DFT results

Cd5S3SeTe in Imm2, (010) surface, 6.4 Å film by BEEF-vdW -> electron affinity 4.39 eV
UAu₂ in P6/mmm, substitutional Pt impurity at the Au site (Pt_Au), 1/24 substitution by rVV10 (remark: not the ground state) -> density of states within about 0.4 eV of the Fermi level 1.551 states/eV per atom, spin polarisation near the Fermi level 58.16 %, net spin moment of the cell 25.95 μB, largest spin moment on one atom 1.913 μB
Cd₅Pb₃S₂Se₂Te₄ in Fmmm by MS2 -> density of states within about 0.4 eV of the Fermi level 0.172 states/eV per atom
ramsdellite TiO2 in Pnma, Rh substituting for Ti, 1 in 8 by r²SCAN -> calculated widest gap near the Fermi level 1.312 eV, calculated gap between filled and empty levels 0.404 eV [lab value: undoped TiO2 (anatase, I41/amd): band gap = 3.3 eV]
MnFe₅Ni₄ in P4mm, (110) face, 5.2 Å slab by HSE06 -> calculated band gap 0.00 eV
Zr₃Al₂ in P4₂/mnm, substitutional Hf impurity at the Zr site (Hf_Zr) (site 2 of 3), 1/24 substitution by rMS-RPBEl (remark: doubtful: it includes the strain energy of another functional's geometry) -> substitution energy 0.20 eV
LiCaGaF6 in P312, (11-20) surface, 10.2 Å film by r²SCAN-L -> electron affinity 2.80 eV
Rb₂LiAlH₆ in Fm3̄m by PBEsol -> calculated smallest direct gap 2.717 eV
Hg6ZnSe3Te4 in Cm, neutral Se-on-Te antisite (site 2 of 4), 42-atom cell, from the pure elements by r²SCAN+D4 -> formation energy -0.18 eV
ordered ZrS₁.₇₅Se₀.₂₅, 2D sheet by LDA -> electron affinity 5.60 eV
Co₃NiMn₄ in Im3̄m by PBEsol+DMFT -> largest lasting moment of a d shell in the paramagnet 3.370 μB, largest instantaneous moment of a d shell 3.566 μB
Be₂Zn₂CdSSe₄ in Imm2 by HSE06 -> calculated band gap 3.00 eV